Calculated properties

Co2PtNi3Al6 [P2/m] by r2SCAN+rVV10 -> net magnetic moment 0.18 μB/atom
Mn3Pt2Ni5 [Pmmm] by DFT-r2SCAN -> net magnetic moment 1.59 μB/atom
FeCo4Ni8 (100) surface [C2/m], film thickness 11.6 Å by BEEF-vdW -> net magnetic moment 1.14 μB/atom
Ba2IrBiO6 [P-1] by DFT (LDA) -> net magnetic moment 0.19 μB/atom
Mg4LaCePtCu [Amm2] by DFT-PBEsol -> net magnetic moment 0.10 μB/atom
AgSnCrSe3 (110) surface [Cmcm], film thickness 10.8 Å by vdW-DF2 -> net magnetic moment 0.50 μB/atom
Ti2Au3 (100) surface [P4/nmm], film thickness 10.1 Å by DFT-r2SCAN -> net magnetic moment 0.19 μB/atom
Zr2VSi2 (100) surface [P4/mbm], film thickness 6.6 Å by SOGGA -> net magnetic moment 0.54 μB/atom